First-principles data

* amorphous InGaZnO$_4$, O atom (bonded to 1 In, 1 Ga and 1 Zn; 2.98 Å from the defect) at an O vacancy holding one H (charge -1; as H on metal; the missing O was bonded to 1 In, 2 Ga and 1 Zn; nearest metals Ga at 2.0 Å, Zn at 2.0 Å, Ga at 2.2 Å, In at 2.4 Å and Zn at 3.3 Å): DFT (r2SCAN) (remark: not checked against measurements; a learned potential made the glass; it may ionize in a larger cell; metals trap two of the electrons, and in HSE06 such forms are almost never as stable as charge +1; without the cell's charged background, about 0.2 eV higher per unit of positive charge; with the core hole its sign may differ) O 1s XPS binding energy shift (initial-state approximation) referenced to the mean of all O sites in the defect-free film -0.32 eV, O 1s BE shift (initial state only, same atom, defective minus pristine) -0.19 eV